crystal  space group  system  method  remark  result
short-circuited Ru(0001)/wurtzite Al0.67Sc0.33N(0001)/Ru(0001) capacitor  -  6 cation planes thick, ordered alloy with zigzag chains of the rarer cation, hcp Ru strained to fit the film, abrupt single-domain model  PBEsol with a finer k-mesh on r2SCAN+rVV10 geometries  the same calculation in r2SCAN+rVV10 missed its lab check; the film is so thin that its interfaces distort its middle; includes any change in the interface's bonding  n-type SBH difference between polarization states (away from minus toward the electrode) -0.45 eV
fourth transition state in the aqueous cleavage of the Si-N bond of Si(NHSiH3)2(OH)-NHSiH3 (a cluster model of silicon nitride) by water (helped by NH3)  -  3 further explicit waters, etchant at 1 mol/L, associative path; at this point: Si-N breaks  B3LYP-D4/C-PCM  -  internuclear distance of the scissile Si–N bond to the leaving group 2.398 Å; magnitude of the imaginary frequency ν‡ 112 cm^-1
O vacancy close to the o-Hf0.5Zr0.5O2(100)/a-SiO2 heterointerface  -  5.8 Å into the amorphous SiO2 from interface 2, at a site bonded to 2 Si  DFT (r2SCAN)  one site in one model; the same calculation in HSE06 missed its lab check  spacing of the (q/q−1) and (q+1/q) charge transition levels, U_eff = ε(q/q−1) − ε(q+1/q), at q = +1 -0.21 eV
monoclinic InGaZnO4  #10  substitutional Cr on the Ga site, Ga and Zn ordered in rows, charge 0, spin 3/2, about Cs symmetry, nucleus: Ga with 5 O at 1.90 to 2.14 Å, 3.06 Å from the atom with the most spin  hybrid DFT (HSE06)  -  ⁶⁹Ga quadrupole coupling constant 7.00 MHz; quadrupole asymmetry parameter 0.34; net unpaired spin inside the atomic Voronoi polyhedron 0.006 electrons; PAW-sphere s spin population of the atom 0.004 electrons; local p-channel spin population (PAW-sphere projection) 0.003 electrons
cleavage of the Si–O bond in the borosilicate glass model cluster SiF3–OB(OH)2 by aqueous F⁻  -  3 further explicit waters, etchant at 1 mol/L, associative path  r2SCAN-D4/SMD//B3LYP-D4  this method missed its lab check; no saddle was found, so a constrained structure stands in for it  ΔG_TS1 relative to the sum of the isolated reactants (Si–F bond making, T = 25 °C) 14.6 kJ mol⁻¹
isolated neutral Ne–Sr atom pair  -  lowest electronic state found, head-on collision, by centre-of-mass energy  scalar-relativistic MP2  not checked against measurements  internuclear separation at closest approach for E = 1000 eV 0.4612 Å; internuclear separation at closest approach for E = 3000 eV 0.301 Å
monoclinic ZrO2  #14  complex of substitutional F on the O site and a F interstitial, in its lowest form at each charge  DFT (r2SCAN)  not checked against measurements  relaxation volume in charge state 0 0.4 Å³; formation energy sensitivity to equibiaxial tensile strain in the (001) plane for the defect with charge 0, ∂E_form/∂ε 39 meV/%; slope of defect formation energy vs. axial tensile strain, uniaxial stress in the [100] direction, q = 0 41 meV/%
clean InP(110)  -  reaction AsH2C(CH3)3(g) → AsHC(CH3)3* + H* (dissociative adsorption; AsHC(CH3)3 goes to the In atom and H to the P atom) at two bonded surface atoms (bare In and bare P), 1.47 nm² cell  r2SCAN+rVV10  charges from the smooth valence density  total Bader charge of the atoms that came from the gas (at the transition state) -0.05 e; total Bader charge of the atoms that came from the gas (with the products adsorbed) -0.63 e
gas-phase elimination of atomic hydrogen from CF3CHFCHF2⁺ yielding CHF2CFCF3⁺  -  parent molecule: 1,1,1,2,3,3-hexafluoropropane  ωB97M-V//ωB97X-D3(BJ)  not checked against measurements  dissociation energy D_0 2.19 eV
zinc blende Al0.75Sc0.25N doped with 25% Ga on the cation sites  -  stress-free, one quasi-random Al24Sc12Ga12N48 cell  r2SCAN+rVV10  -  mean qB(Al) 2.49 e; mean qB(Sc) 1.87 e; mean qB(Ga) 1.61 e; mean qB(N) -2.11 e
freestanding 6-cation-layer (-201) slab cleaved from bulk C2/m β-Ga2O3  -  indexed on a 12.2 × 3.0 × 5.8 Å cell, 2×1 cell, with 2 NH3 taken up on each face per 45 Å² cell  r2SCAN+rVV10  not checked against measurements  interlayer relaxation between cation layers 1 and 2 relative to the bulk (numbered from the surface, averaged over both faces) -3.7 %; interlayer relaxation between cation layers 2 and 3 relative to the bulk (numbered from the surface, averaged over both faces) 1.2 %; interlayer relaxation between cation layers 3 and 4 relative to the bulk (numbered from the surface, averaged over both faces) -0.2 %
gas-phase reaction GeH2F2 → GeHF2 + H  -  -  PBE0-D3(BJ)  -  Ge-H bond distance to the departing ligand in the reactant complex 1.518 Å; total bond order to the leaving ligand (Wiberg-Mayer analysis) 0.91; relaxed stretching force constant of the bond being broken 285 N/m; net Bader charge on the leaving group in the reactant -0.31 e; ΔE_elec for dissociation into unrelaxed fragments 355 kJ mol⁻¹
bcc Mo(110) / Al-terminated θ-CuAl2(110) junction  -  listed from the bottom up, matched at 15:5 surface cells, strained by up to 2.8%, each crystal's close-packed rows turned from the last one's by 2°  DFT (r2SCAN)  an idealized interface  d_int between the lower Mo and the upper CuAl2 2.08 Å; minimum Mo–Al distance across the lower Mo/upper CuAl2 interface 2.58 Å; minimum Mo–Cu distance across the lower Mo/upper CuAl2 interface 2.61 Å
Cl substituting for Al at the Σ3 (111)[1-10] symmetric tilt grain boundary in CsCl-type NiAl  -  3.52 solute atoms per nm²  r2SCAN + Landauer transport  this method missed its lab check on pure metals' clean boundaries; the solute changed the boundary's structure; may not be converged  solute-induced increase in specific grain boundary resistance 0.517 fΩ m²; RA 1.22 fΩ m²; mean electron reflection probability 56.8 %; area-normalized Landauer conductance 0.4669 ×10¹⁵ S/m²
wurtzite-structure Ga0.75Sc0.25N with 8.33% of its cation sites occupied by Al  -  stress-free, one quasi-random Ga32Sc12Al4N48 cell, lowest unconstrained path found for polarization reversal in 48 formula units  DFT (r2SCAN)  not checked against measurements  ferroelectric switching barrier 87.4 meV per formula unit
zinc-blende GeSi  F-43m  Au on Ge's site  DFT (r2SCAN)  -  Au–Si nearest-neighbour bond length for charge 0 2.36 Å; displacement of Au from the lattice site in charge state 0 0.13 Å